First-principles data

dried amorphous SiO2, with strained, exposed Si and 1.4 free OH per nm², O atom (bonded to H and S; donating an H bond to O) of intact adsorbed MeSO3H, coverage 0.69 per nm² | r2SCAN ΔSCF on r2SCAN+rVV10 geometries (remark: not checked against measurements; one small patch, and a learned potential made the glass; the surface is metastable, as it has a lower form; at best metastable, as a reacted form is lower) | core-level O 1s binding-energy shift (relative to O bonded to H and S in gaseous MeSO3H): 0.09 eV | initial-state part of the O 1s shift (relative to O bonded to H and S in gaseous MeSO3H): 1.13 eV | final-state (screening) part of the O 1s shift (relative to O bonded to H and S in gaseous MeSO3H): -1.04 eV
a-InGaZnO4 at a low density of 4.75 g/cm³, O atom (neighbours Ga at 1.85 Å (which has 5 O), Ga at 1.90 Å (5 O), Ga at 1.91 Å (5 O)), defect-free, quenched sample 5 | r2SCAN ΔSCF (remark: not checked against measurements; a learned potential made the glass) | core-level O 1s binding-energy shift (relative to its element's mean in the defect-free film): -0.19 eV
non-crystalline Al2O3 layer over a non-crystalline InGaZn4O7 underlayer, O atom (bonded to 1 H at 0.96 Å, 2 Zn at 1.96 to 2.09 Å and 1 In at 2.22 Å; bonded to the added H; 2.9 Å into the amorphous InGaZn4O7 from the interface) at Si on Zn's site with added H (charge +3; 2.3 Å into the amorphous InGaZn4O7 from the interface) in a stack | PBEsol ΔSCF on HSE06 geometries (remark: atoms' shifts narrowly missed their lab check; one small model of the interface; includes a wider rearrangement of the stack) | core-level O 1s binding-energy shift (relative to the mean line inside the amorphous InGaZn4O7 without the defect): 2.11 eV | initial-state part of the O 1s shift (relative to the mean line inside the amorphous InGaZn4O7 without the defect): 1.15 eV | final-state (screening) part of the O 1s shift (relative to the mean line inside the amorphous InGaZn4O7 without the defect): 0.96 eV
α-Al2O3 (0001) (hydroxylated, bridging OH: 15.3 nm⁻²), O atom (in C10H14IrO4; bonded to C; accepting 2 H bonds from O) of the adsorbed product of the step O-H* + Ir(acac)3 → O-Ir(acac)2* + Hacac, coverage 0.73 per nm² | HSE06 ΔSCF on r2SCAN+rVV10 geometries (remark: not checked against measurements; the product may have lower forms) | core-level O 1s binding-energy shift (relative to O bonded to C and Ir in gaseous Ir(acac)3): -2.08 eV
a-InZnO (In:Zn = 1:1), O atom (of a hydroxyl; neighbours In at 2.19 Å (which has 5 O), In at 2.48 Å (6 O), In at 2.56 Å (6 O); H at 0.969 Å; 0.97 Å from the defect) at interstitial H (charge +1; as a hydroxyl; nearest metals Zn at 2.3 Å, Zn at 2.5 Å, In at 2.6 Å, Zn at 2.9 Å and In at 2.9 Å) | LAK ΔSCF on r2SCAN geometries (remark: a learned potential made the glass; without the cell's charged background, about 0.2 eV higher per unit of positive charge) | core-level O 1s binding-energy shift (relative to its element's mean in the defect-free film): 1.92 eV
a-InGaO (In:Ga = 1:2), O atom (of a hydroxyl; neighbours Ga at 1.89 Å (which has 5 O), In at 2.22 Å (6 O); H at 0.995 Å; 0.99 Å from the defect) at interstitial H (charge +1; as a hydroxyl; nearest metals Ga at 2.4 Å, Ga at 2.5 Å, In at 2.6 Å, In at 2.9 Å and In at 3.1 Å) | LAK ΔSCF on r2SCAN geometries (remark: a learned potential made the glass; without the cell's charged background, about 0.2 eV higher per unit of positive charge) | core-level O 1s binding-energy shift (relative to its element's mean in the defect-free film): 0.72 eV
Si(100)-(2×1), with one NH2 and one H on each dimer, and every NH2 on the same side of the row, O atom (in CO; bonded to C; accepting an H bond from N) of reacted CO (turned into CH2NO (with NH2 from the slab, on Si)), coverage 0.85 per nm² | HSE06 ΔSCF on r2SCAN+rVV10 geometries (remark: not checked against measurements; other products may be lower; less sure, as electrons probably drifted into a level that the hole pulls down) | core-level O 1s binding-energy shift (relative to O bonded to C in gaseous CO): -7.68 eV
a-GaZnO (Ga:Zn = 1:2), O atom (neighbours Ga at 1.89 Å (which has 4 O), Ga at 1.90 Å (5 O), Zn at 2.01 Å (4 O), Zn at 2.45 Å (5 O)), defect-free, quenched sample 1 | HSE06 ΔSCF on r2SCAN geometries (remark: not checked against measurements; a learned potential made the glass) | core-level O 1s binding-energy shift (relative to its element's mean in the defect-free film): -0.01 eV
a-HfO2 between two TiN(001) contacts (5.2 extra O/nm²), O atom (bonded to 1 Al at 1.76 Å and 2 Hf at 2.03 to 2.08 Å; bonded to the added Al; 4.0 Å into the amorphous HfO2 from the electrode's outer plane) at Al on Hf's site (3.1 Å into the amorphous HfO2 from the electrode's outer plane) in a stack | PBEsol ΔSCF on r2SCAN geometries (remark: atoms' shifts narrowly missed their lab check; one small model of the interface; the stack has a lower, rebuilt form; includes a wider rearrangement of the stack; the shift's zero is unsure by a few tenths of an eV) | core-level O 1s binding-energy shift (relative to the mean line 3 to 5.5 Å from the metal in the amorphous HfO2 without the defect): -0.36 eV | initial-state part of the O 1s shift (relative to the mean line 3 to 5.5 Å from the metal in the amorphous HfO2 without the defect): -0.70 eV | final-state (screening) part of the O 1s shift (relative to the mean line 3 to 5.5 Å from the metal in the amorphous HfO2 without the defect): 0.34 eV